Computed values

Hf2GaC (P63/mmc), (11-20) surface, 6.5 Å film by PET-OMat-S (machine-learned potential) -> γ_surf 1.9 J/m2
Ta2VC2(11-20) slab (R-3m, No. 166), 9.2 Å slab by hybrid DFT (HSE06) -> electron work function 3.4 eV
AlVO4 (Cmcm), (110) surface, 9.1 Å film by HSE03 -> calculated direct gap E_g,dir 2.593 eV
Sc6InAl5 (C2/m, No. 12), Cd dopant on an Al site (site 3 of 3), 1 out of 10 by DFT-LDA -> density of states within about 0.4 eV of the Fermi energy 0.591 states/eV per atom
Hf3Zr4VN8 (R-3m, No. 166), neutral N monovacancy (next to 3 Hf and 3 Zr), supercell size: 32 atoms, reference: pure elements by MACE-MPA-0 (machine-learned potential) -> E_form 3.3 eV
Sc4TlIn3Se8 (R-3m, No. 166) by DFT-LDA (remark: doubtful: it includes the strain energy of another functional's geometry) -> enthalpy of mixing ΔH_mix from the R-3m end members ScInSe2 and ScTlSe2 0.450 meV/atom
TiTaMo3 (Fmm2, No. 42) by vdW-DF -> density of states within about 0.2 eV of the Fermi energy 0.936 states/eV per atom
Sr2Rh4AgSn3 (P-4m2, No. 115), neutral interstitial Ar, 30-atom supercell by DFT (PBEsol) -> density of states within about 0.4 eV of the Fermi energy 0.471 states/eV per atom